| Compound | Case | Functional | Bi-In distance at the transition state (a bond that the reaction forms) [Å] | C-P distance at the transition state (a bond that the reaction forms) [Å] | Bi-C distance at the transition state (a bond that the reaction breaks) [Å] | Lower bound on the transition state's imaginary frequency [cm-1] |
|---|---|---|---|---|---|---|
| adsorbate-free InP(001)-2×4 with mixed dimers | reaction Bi(CH3)3(g) → Bi(CH3)2* + CH3* (dissociative adsorption; Bi(CH3)2 goes to the In atom and CH3 to the P atom) at the two atoms of one dimer (bare In and bare P), lateral cell size 2.77 nm² | r²SCAN+rVV10 | 2.94 | 2.75 | 2.88 | 368 |